Computed values

crystal & space group & functional & result \\
\hline
Hf2Sb3Te & Pnnm & r2SCAN+rVV10 & formation energy from the elements -0.5 eV per atom \\
TiZrC & C2/m, No. 12 & r²SCAN & r2SCAN resistivity of a square wire of width 8 nm at room temperature, including any spin-orbit correction 43.7 micro-ohm cm; Drude relaxation time at room temperature (r2SCAN, with any spin-orbit correction) 11.8 fs; electrical resistivity due to phonon scattering at 77 K in the Ziman approximation, using r2SCAN with any correction for spin-orbit interaction 3.50 micro-ohm cm; Drude plasma frequency from r2SCAN, SOC-corrected where applicable 3.39 eV; temperature coefficient of the phonon-limited resistivity at room temperature 0.422 % per K; resistivity anisotropy ρ$_{max}$/ρ$_{min}$ (r2SCAN, with any spin-orbit correction) 2.36 \\
Mg3CdS4 & Pm-3m & r2SCAN+rVV10 & calculated VBM–CBM gap 1.0 eV \\
SbTe$_2$ & P-3m1, No. 164 & G0W0@r2SCAN & G0W0 electron lifetime at 2 eV 10.3 fs; G0W0 electron inelastic mean free path at 2 eV 11.5 nm; G0W0 electron inelastic mean free path at 5 eV 2.8 nm; quasihole lifetime at 2 eV from one-shot GW 6.6 fs; inelastic mean free path (IMFP) of 2 eV holes from G₀W₀ 7.9 nm \\